Simulation summary

With r2SCAN meta-GGA, we obtain for an O atom (bonded to 4 Ga; 3.03 Å from the defect) at interstitial H (charge +1; as a hydroxyl; nearest metals Ga at 2.3 Å, Ga at 2.6 Å, Ga at 2.6 Å, Ga at 2.7 Å and Ga at 2.9 Å) in In-Ga-O in the amorphous phase (In:Ga at. ratio 1:5) (remark: such values missed their lab check; a learned potential made the glass) a quadrupole coupling C_Q of ¹⁷O of -1.57 MHz and a field-gradient asymmetry η of 0.74.
Calculations on an O atom (bonded to 2 In and 1 Ga; 2.83 Å from the defect) at an O vacancy (charge +2; the missing O was bonded to 1 In and 2 Ga; nearest metals Ga at 2.4 Å, Zn at 2.7 Å, Ga at 2.7 Å, In at 2.8 Å and Zn at 2.8 Å) in a-InGaZnO<sub>4</sub> model prepared by cooling at 3 K/ps with LAK on r2SCAN geometries (remark: such values missed their lab check; a learned potential made the glass) yield a quadrupole coupling C_Q of ¹⁷O of 5.17 MHz.
Calculations on an O atom (bonded to 1 Ga and 2 Zn; 2.78 Å from the defect) at interstitial H (charge -1; as H on metal; nearest metals Ga at 1.6 Å, Zn at 2.0 Å, Zn at 2.8 Å, Zn at 2.9 Å and Zn at 3.1 Å) in Ga-Zn-O in the amorphous phase (Ga:Zn at. ratio 1:5) with HSE06 on r2SCAN geometries (remark: such values missed their lab check; a learned potential made the glass; usually not the lowest form at this charge; includes a lasting rearrangement of the glass; the sign means little, as η is near 1) yield a quadrupole coupling C_Q of ¹⁷O of -3.79 MHz.
Calculations on an O atom (bonded to 3 In; 3.09 Å from the defect) at interstitial H (charge +1; as a hydroxyl; nearest metals Zn at 2.4 Å, In at 2.6 Å, Ga at 2.6 Å, In at 2.7 Å and In at 2.8 Å) in a-In–Ga–Zn–O with cation ratio In:Ga:Zn = 10:1:1 with LAK on r2SCAN geometries (remark: such values missed their lab check; a learned potential made the glass) yield a quadrupole coupling C_Q of ¹⁷O of 3.57 MHz.